DFT results

tetragonal Ag2FeCuP2O8 (P-4)
functional: PET-OMat-S (machine-learned potential)
remark: doubtful: it relaxed to a cell whose proportions differ from the given one's by over 8%
bulk elastic modulus: 53 GPa

tetragonal BaCdBiF (P4/nmm)
functional: SevenNet-l3i5 (machine-learned potential)
bulk elastic modulus: 50 GPa